When orthorhombic ZrGe in Cmcm (under biaxial strain of -1.5% in the (001) plane) is calculated with HSE06 hybrid DFT, the softest optical mode frequency at q = 0 (negative if unstable) is 109.3 cm^-1.
When HfTiMoZn in F-43m is calculated with DFT (PBEsol), the softest optical mode frequency at q = 0 (negative if unstable) is 158.6 cm^-1, the EPC constant λ is 0.779 and the 300 K electron mean free path is 2.334 nm.